| formula | system | functional | remark | mixing energy relative to isostructural HfVS4 and ZrVS4 sheets [meV/atom] |
|---|---|---|---|---|
| HfZrV2S8 | 2D sheet | BLYP | doubtful: it includes the strain energy of another functional's geometry | 0.203 |